Simulation summary

## adsorbate-free c(4×4)β GaAs(001), reaction Si2H6(g) → SiH3* + SiH3* (dissociative adsorption) at the two atoms of one dimer (bare As and bare As), central dimer of the block, 1.28 nm² surface cell
HSE06-D3(BJ)//r2SCAN+rVV10 results
remark: not checked against measurements; other bonds change too
reaction energy (from the separated reactants to the product): 0.28 eV

## Cl-terminated Si$_{0.5}$Ge$_{0.5}$(100)-(2×1) (one Cl per dimer atom), reaction Cl* + SiHCl3 → H* + SiCl4, 1.22 nm² supercell
HSE06-D3(BJ)//r2SCAN+rVV10 results
remark: not checked against measurements; one random arrangement of the alloy
reaction energy (from the separated reactants to the adsorbed products): -0.59 eV
reaction energy (from the separated reactants to the separated products): -0.15 eV
desorption energy of the gaseous product: 0.44 eV

## CH$_{2}$CCH$_{2}$ on Pt(111)
detailed balance with unit sticking on rev-vdW-DF2 results
remark: this method missed its lab check on binding energies
log10 of the desorption rate constant in s⁻¹ (200 °C): -6.9
log10 of the desorption rate constant in s⁻¹ (300 °C): -2.6
log10 of the desorption rate constant in s⁻¹ (400 °C): 0.4

## solid Al(C17H32N3)(Me)2 (C17H32N3 has SMILES CCN(CC)C(=NC1CCCCC1)[N-]C1CCCCC1), molecular solid, space group: C2/c, formula units per primitive cell: 2
rev-vdW-DF2 results
mean Al-N bond length: 1.939 Å
mean Al-C bond length: 1.980 Å
shortest intermolecular H-H contact: 2.19 Å
shortest intermolecular C-C contact: 3.49 Å
shortest intermolecular C-H contact: 2.92 Å

## gaseous Nb(OH), name: hydroxoniobium
B2GP-PLYP-D3(BJ)//ωB97X-D3(BJ) results
remark: not checked against measurements
vertical ionization energy: 6.76 eV
adiabatic ionization energy: 6.43 eV
vertical electron affinity: 0.63 eV
adiabatic electron affinity: 0.67 eV
anion vertical detachment energy: 0.69 eV

## polar orthorhombic Hf$_{0.5}$Zr$_{0.5}$O$_{2}$ containing Ge on 6.25% of cation sites and uncompensated V_O on 3.12% of O sites, σ = 0, Hf$_{15}$Zr$_{15}$Ge$_{2}$O$_{62}$ SQS (one configuration), monodomain, direction 1 = longest axis, direction 3 = +P defined from the fluorite structure
PBEsol results
remark: not checked against measurements
piezoelectric constant e31: -1.46 C/m²
piezoelectric constant e32: -1.65 C/m²
piezoelectric constant e15: -0.39 C/m²
piezoelectric constant e24: 0.68 C/m²

## aqueous half-reaction [MoF2(OH)2(H2O)2] + H⁺ + e⁻ ⇌ [MoF2(OH)(H2O)3]
r2SCAN-D4/SMD//B3LYP-D4 with 12 explicit outer waters results
remark: the method's mean absolute error on like measurements is 0.30 V
standard reduction potential vs SHE: -0.30 V

## amorphous In-Ga oxide (In:Ga = 1:2), O atom (neighbours Ga at 1.80 Å (which has 4 O), Ga at 1.87 Å (5 O), In at 2.19 Å (6 O); 2.49 Å from the defect) at an O vacancy (charge +2; the missing O was bonded to 2 In and 2 Ga; nearest metals In at 2.1 Å, Ga at 2.4 Å, Ga at 2.5 Å, In at 2.5 Å and Ga at 3.6 Å)
r2SCAN ΔSCF results
remark: not checked against measurements; a learned potential made the glass; without the cell's charged background, about 0.2 eV higher per unit of positive charge
core-level O 1s binding-energy shift (relative to its element's mean in the defect-free film): 0.25 eV

## gaseous ZrOCl, name: chlorooxozirconium
ωB97X-D3(BJ) results
zero-point energy: 0.098 eV

## reaction Mo((CH3)3CN)2(N(CH3)2)2* → Mo((CH3)3CN)(N(CH3)2)2* + (CH3)3CN* on Mo(110) precovered with 4.6 H per nm², surface cell area 1.75 nm²
r2SCAN+rVV10//rev-vdW-DF2 results
remark: the same calculation in rev-vdW-DF2 missed its lab check on clean surfaces' barriers
activation barrier from the adsorbed reactant: 0.50 eV
energy of the transition state relative to the gas-phase reactant: -4.74 eV
energy of the transition state less that on the clean surface, both relative to the gas: 0.08 eV

## gas-phase dissociation Sb(vinyl)3⁺ (rearranged) → Sb(vinyl)2⁺ + C2H3
ωB97M-V//ωB97X-D3(BJ) results
remark: not checked against measurements
dissociation energy at 0 K: 3.23 eV

## non-crystalline In–Ga–Zn oxide with [In]:[Ga]:[Zn] = 2:1:2, In atom (bonded to 6 O at 2.09 to 2.31 Å), defect-free, melt-quenched sample 1
r2SCAN results
remark: such values missed their lab check, which had only other elements; a learned potential made the glass
quadrupole coupling C_Q of ¹¹⁵In: 170 MHz
field-gradient asymmetry η: 0.33

## Ge + Ge system (two neutral atoms in free space), lowest electronic state found, unrestricted calculation
scalar-relativistic r2SCAN results
expectation value of S² (2 Å apart): 2.01

## w-Al$_{0.67}$Sc$_{0.33}$N:(Mg,O) with Mg substituting 4.17% of cations and O substituting 4.17% of anions, zero stress, one Al$_{30}$Sc$_{16}$Mg$_{2}$N$_{46}$O$_{2}$ SQS supercell, coherent switching path through the planar layered-hexagonal structure
LDA results
remark: the same calculation in r2SCAN+rVV10 missed its lab check; real films switch at far lower fields
intrinsic coercive field from the path's steepest slope (forward): 6.3 MV/cm
intrinsic coercive field from the path's steepest slope (backward): 6.4 MV/cm

## non-crystalline InGaZnO$_{4}$ formed by cooling at 3 kelvin per picosecond, O atom (bonded to 2 In and 3 Zn; to 2 In and 2 Zn without the defect; 3.75 Å from the defect) at interstitial H (charge +1; as a hydroxyl; nearest metals Zn at 2.4 Å, Zn at 2.5 Å, In at 2.6 Å, Ga at 2.9 Å and In at 3.0 Å)
r2SCAN results
remark: such values missed their lab check; a learned potential made the glass; includes a lasting rearrangement of the glass
quadrupole coupling C_Q of ¹⁷O: 2.43 MHz
field-gradient asymmetry η: 0.50

## α-cristobalite SiO2(101) with 4.9 single silanols per nm², reaction O-H* + Zr(NEtMe)4 → O-Zr(NEtMe)3* + HNEtMe (first ligand exchange), 1.63 nm² cell
ωB97M-V//r2SCAN+rVV10 results
remark: not checked against measurements; other bonds change too
reaction energy (from the separated reactants to the separated products): -2.97 eV
reaction energy (from the separated reactants to the adsorbed products, before desorption): -3.27 eV
desorption energy of the gaseous product: 0.30 eV

## Si, ($\mathrm{Fe_{i}}$ + $\mathrm{H_{i}}$) complex, charge +1, spin 1, about Cs symmetry, nucleus: Si with 1 H at 1.72 Å, 1 Fe at 2.30 Å and 4 Si at 2.35 to 2.55 Å, 2.3 Å from the atom with the most spin
PBEsol on HSE06 geometries results
remark: the isotropic part lacks core polarization
isotropic ²⁹Si hyperfine coupling a: 17.3 MHz
axial ²⁹Si hyperfine coupling b (A∥ = a + 2b): -2.42 MHz

## Ru(10$\bar{1}$0) + 4.4 O/nm² (adsorbed on the bare surface), removal of one surface atom as Ru(g), 0.92 nm² surface cell
r2SCAN+rVV10 results
remark: not checked against measurements; an upper bound; r2SCAN+rVV10's magnetism here may be an artefact
removal energy (at the easiest site found, with any ligands taken from the surface): 7.79 eV

## tetragonal P42/nmc HfO$_{2}$ with La substituting 6.25% of the cation sites and charge-compensating vacancies on 1.56% of the O sites, epitaxially strained to the (001) plane of the polar phase at -1% biaxial strain, in its own lowest-energy orientation, single Hf$_{30}$La$_{2}$O$_{63}$ SQS
LDA results
remark: the same calculation in r2SCAN+rVV10 missed its lab check; the tetragonal cell is distorted, and is tetragonal only on average
mean static permittivity (at fixed strain): 30.3
static permittivity normal to the film (at fixed strain, with its fourfold axis in the film's plane): 36.8
lowest principal static permittivity (at fixed strain): 23.4
middle principal static permittivity (at fixed strain): 28.0
highest principal static permittivity (at fixed strain): 39.6

## gas-phase reaction HfF2Cl2 → HfFCl2 + F
a collision-limit estimate on ωB97M(2)//PBE0-D3(BJ) results
remark: not checked against measurements
log10 of an upper bound on the high-pressure rate constant in s⁻¹ (200 °C): -55.2
log10 of an upper bound on the high-pressure rate constant in s⁻¹ (300 °C): -42.6
log10 of an upper bound on the high-pressure rate constant in s⁻¹ (400 °C): -33.8

## ethylcyclopentadienyl (EtCp) adlayer on Co(0001), surface cell area 1.33 nm²
rev-vdW-DF2 results
work function (0.8 per nm²): 4.40 eV
mean Bader charge per adsorbate (0.8 per nm²): -0.45 e
work function (1.5 per nm²): 3.90 eV
mean Bader charge per adsorbate (1.5 per nm²): -0.52 e
work function (2.3 per nm²): 3.58 eV
mean Bader charge per adsorbate (2.3 per nm²): -0.59 e

## tetragonal P42/nmc Hf$_{0.5}$Zr$_{0.5}$O$_{2}$ with Mn substituting 9.38% of the cation sites and charge-compensating vacancies on 4.69% of the O sites, zero external stress, random alloy modelled by one Zr$_{15}$Hf$_{14}$Mn$_{3}$O$_{61}$ SQS
LDA results
remark: not checked against measurements; the tetragonal cell is distorted, and is tetragonal only on average
mean optical permittivity: 5.40

## amorphous Al2O3 with 7.2 OH per nm², reaction OH* + ethanedithiol → C2H5S2* + H2O (ethanedithiol = 1,2-ethanedithiol), 1.11 nm² cell, gas at 10 Pa
transition-state theory on rev-vdW-DF2//r2SCAN+rVV10 results
remark: not checked against measurements; one patch of a glass that a learned potential made; the slab has a lower form
Arrhenius activation energy of desorption of the gaseous product (250 °C): 0.43 eV
log10 of the rate constant of desorption of the gaseous product in s⁻¹ (250 °C): 12.8

## NbBr$_{5}$* + SiI$_{3}$* → NbBr$_{4}$* + SiBrI$_{3}$* on NbSi$_{2}$(10$\bar{1}$2) (Si termination)
r2SCAN+rVV10//rev-vdW-DF2 results
remark: this method puts whole depositions too far uphill
reaction energy (each species adsorbed separately): 0.50 eV

## an isolated pair of neutral Zn and Re atoms, lowest electronic state found, classical scattering by the repulsive part of the potential, Re striking Zn at rest, by laboratory energy
scalar-relativistic r2SCAN results
remark: not checked against measurements
nuclear stopping cross section (at 385 eV): 652 eV Å²
nuclear stopping cross section (at 1154 eV): 1250 eV Å²
nuclear stopping cross section (at 3848 eV): 2400 eV Å²
nuclear stopping cross section (at 11544 eV): 4070 eV Å²

## (211)-twinned interface between two C11b WSi$_{2}$ crystals
r2SCAN results
radius of the largest interstitial hole, to the nearest nucleus: 2.23 Å

## the Σ93 (825)[11-2] symmetric tilt grain boundary in fcc Rh
PBEsol results
remark: the same calculation in r2SCAN missed its lab check
grain boundary energy: 1.725 J/m²

## gaseous RuF(CO)⁺, triplet, cation of: carbonylfluororuthenium
B2GP-PLYP-D3(BJ)//ωB97X-D3(BJ) results
remark: the singlet is spin-contaminated, so the true gap is probably about twice this; a ground state's spin is unsure
electronic energy of the singlet relative to the triplet: 0.40 eV

## the product complex of the gas-phase protolysis Ir(C2H4)2Cp + N2H4 → Ir(NH2NH)(C2H4)2 + CpH, singlet
ωB97X-D3(BJ) results
entropy at 298 K and 1 bar relative to the separated reactants: -198.8 J/(mol K)
total Hirshfeld charge on the first reactant's atoms: -0.12 e

## Pt6 cluster on Ti(0001), lowest-energy isomer identified, without surface reaction
r2SCAN+rVV10 results
remark: this method missed its lab check; a larger cell may hold a lower, longer shape; the slab's magnetism may be an artefact
binding energy per atom against isolated adatoms (positive if bound): 0.21 eV
energy to detach one atom as an isolated adatom: 0.24 eV
energy per atom relative to the bulk metal: -1.30 eV
binding energy per atom against free atoms (positive if bound): 7.41 eV
energy to split into adsorbed clusters of 4 and 2 atoms: 0.39 eV
energy to split into adsorbed clusters of 3 and 3 atoms: 0.32 eV

## Si–Cr pair (neutral atoms, isolated), lowest electronic state found, head-on collision, vs. center-of-mass energy
scalar-relativistic LDA results
remark: not checked against measurements
distance of closest approach (at 1 eV): 1.627 Å
distance of closest approach (at 3 eV): 1.536 Å
distance of closest approach (at 10 eV): 1.357 Å
distance of closest approach (at 30 eV): 1.141 Å
distance of closest approach (at 100 eV): 0.901 Å
distance of closest approach (at 300 eV): 0.670 Å

## Zn–I pair (neutral atoms, isolated), putative electronic ground state
scalar-relativistic r2SCAN results
highest occupied orbital energy (0.3 Å apart): -2.69 eV
highest occupied orbital energy (0.35 Å apart): -2.77 eV
highest occupied orbital energy (0.4 Å apart): -1.16 eV
highest occupied orbital energy (0.45 Å apart): -2.14 eV
highest occupied orbital energy (0.5 Å apart): -3.24 eV
highest occupied orbital energy (0.6 Å apart): -2.70 eV